DFT results

formula & symmetry & system & method & In's acceptor level above the valence-band top [eV] & defect's deepest level, from the nearer band edge [eV] \\
\hline
rhombohedral germanium arsenide (GeAs) & R-3 & indium substitutional on germanium (In_Ge) & r2SCAN, against HSE06's band edges & 0.41 & 0.41 \\
orthorhombic As4 Ge5 & Pnma & indium substitutional on germanium (In_Ge) & r2SCAN, against HSE06's band edges & 0.48 & 0.48 \\